Substitutional lead on the platinum site (Pb_{Pt}) in 1T-platinum disulphide (1 out of 9) was studied in r2SCAN+rVV10, where its length of lattice vector a equals 3.575 Å, its lattice constant c equals 5.310 Å, its mean dopant-site bond length (CN = 6) equals 2.637 Å and its relative change in volume per atom equals 4.962 %.

Within r²SCAN, substitutional tungsten on the niobium site (W_{Nb}) in tetragonal YNb2Pd9 (space group P4/mmm) (1 out of 8) is found to have a length of lattice vector a of 3.981 Å, a lattice constant c of 12.02 Å, a mean dopant-site bond length (CN = 12) of 2.772 Å and a relative change in volume per atom of -0.195 %.

Within HSE, substitutional phosphorus on the selenium site (P_{Se}) in monoclinic Cs2CaSe2 (space group C2/c) (1 out of 12) is found to have a length of lattice vector a of 10.92 Å, a lattice parameter b of 14.34 Å, a lattice constant c of 7.375 Å, a mean dopant-site bond length (CN = 2) of 2.879 Å and a relative change in volume per atom of 0.068 %.

Within GGA-PBEsol, tetragonal Fe3CoPtNi (space group P4mm) is found to have a length of lattice vector a of 2.646 Å, a lattice constant c of 10.09 Å, a theoretical density of 11.29 g/cm^3, an average nearest-neighbor distance of 2.473 Å and a shortest interatomic contact of 2.391 Å.